First-principles data

With DFT (r2SCAN), we obtain for Nb3V2Ge in C2/c a mass density of 7.90 g/cm³, a decomposition energy (negative if stable) of 36 meV/atom, a cohesive energy (E_coh) of 5.67 eV per atom and a density of states at the Fermi level of 0.90 per eV per atom.